1. MgAl2GeN4 (space group I-42m), (100) surface, 6.8 Å film: DFT-HSE06 electron affinity 5.9 eV